Computed values

formula & space group & system & functional & smallest-magnitude principal value of the ¹⁴N hyperfine tensor [MHz] & ¹⁴N principal hyperfine coupling constant (middle by magnitude) [MHz] & ¹⁴N hyperfine A-tensor eigenvalue with the largest absolute value [MHz] & core-polarization correction to the ¹⁴N Fermi-contact hyperfine coupling [MHz] \\
\hline
wurtzite AlN & P63mc & Hf on Al's site next to S on N's site, charge +1, spin 1/2, about Cs symmetry, nucleus: N with 3 Al at 1.86 to 1.88 Å and 1 Hf at 2.11 Å, 2.11 Å from the atom with the most spin & HSE06 & 3.15 & -3.18 & -3.46 & -1.28 \\